DFT results

Within DFT (r2SCAN), Sr3La2Sb4 in P6_3/mmc, #194 is found to have a volume per atom of 39.4 Å³/atom. Within DFT (r2SCAN), NiSi3 in Pm-3m, #221 is found to have a ΔEf of -0.07 eV per atom. MoFeSi in Pnma, #62 (double counting: fixed, bands: r2scan, kelvin: 600) was studied in r2SCAN+DMFT at 600 K with a fixed double counting, paramagnetic, where its band gap of the paramagnetic state from DMFT equals 0.0 eV and its maximum persistent local magnetic moment along one axis in the paramagnetic state (DMFT) equals 0.79 Bohr magnetons. Within r2SCAN+rVV10, GaSi2Sb in R-3m, #166 is found to have a ΔEf of 0.04 eV per atom. InSbTe3 in P2_1/m, #11 was studied in r2SCAN+rVV10, where its total magnetic moment per atom equals 0.00 μ_B/atom. LaMn6Te8 in Fm-3m was studied in DFT (r2SCAN), where its ρ equals 6.09 g/cm^3, its cohesive energy equals 3.41 eV per atom and its total density of states (TDOS) at EF equals 0.26 per eV per atom. Li2Ni5MnO8 in Cmcm, #63 was studied in r2SCAN+U, where its highest magnetic moment on any atom equals 2.68 Bohr magnetons, its net magnetization equals 0.00 T and its energy advantage of parallel spin alignment over the best alternative arrangement equals -81 meV per magnetic atom. Sr2NiO4 in Fd-3m was studied in DFT (r2SCAN), where its highest magnetic moment on any atom equals 2.03 Bohr magnetons, its net magnetization equals 0.44 T, its magnitude of the spin polarization at the Fermi level equals 100 % and its energy advantage of parallel spin alignment over the best alternative arrangement equals 7 meV per magnetic atom. Within DFT (r2SCAN), Fe3CoSi4 in R3, #146 is found to have a bulk modulus B0 of 224 GPa. Mn2Cu in Immm was studied in DFT (r2SCAN), where its volume per atom equals 13.4 Å³/atom. cubic SrF2 in Fm-3m was studied in diffusion Monte Carlo on cohesion (with LDA's fixed nodes, against r2SCAN+rVV10), where its DMC correction to the cohesive energy equals -0.08 eV per atom. Within DFT (r2SCAN), Y3MgSn2 in P-62m, #189 is found to have a ΔEf of -0.65 eV per atom.